First-principles data

crystal; symmetry; system; functional; DOS near EF (about ±0.2 eV) [states/eV per atom]
(10-11) Rh6Nb7 surface; R-3m; 4.4-Å-thick slab; LDA; 1.459